{"compound": "ferroelectric orthorhombic hafnia", "system": "Cu_i defect", "method": "hybrid DFT (HSE06)", "remark": "a lower state may be missing; the carriers may be the host's own; less sure for a partly filled d or f shell; the host's gap may be too narrow; this method missed its lab check", "transition level above valence band (+2/+1) [eV]": 2.06, "transition level below conduction band (+2/+1) [eV]": 4.01, "transition level above valence band (+1/-1) [eV]": 4.77, "transition level below conduction band (+1/-1) [eV]": 1.30}